GGA-PBEsol gives IrRuO4 (Cmmm) (1 + 1 superlattice) a ν_VRH of 0.341, a polycrystalline longitudinal sound velocity of 6.736 km s⁻¹, a polycrystalline transverse sound velocity of 3.307 km s⁻¹ and an elastic Debye temperature θD of 506.7 K. AM05 gives Ba3MgO (Pm-3m) a ν_VRH of 0.348, a polycrystalline longitudinal sound velocity of 3.259 km s⁻¹, a polycrystalline transverse sound velocity of 1.573 km s⁻¹ and an elastic Debye temperature θD of 163.3 K. GGA-PBEsol gives CuNiSr2 (Amm2) a ν_VRH of 0.264, a polycrystalline longitudinal sound velocity of 3.382 km s⁻¹, a polycrystalline transverse sound velocity of 1.916 km s⁻¹ and an elastic Debye temperature θD of 214.9 K. GGA-PBEsol gives F6GaSc (Fm-3m) a ν_VRH of 0.300, a polycrystalline longitudinal sound velocity of 7.337 km s⁻¹, a polycrystalline transverse sound velocity of 3.918 km s⁻¹ and an elastic Debye temperature θD of 530.9 K.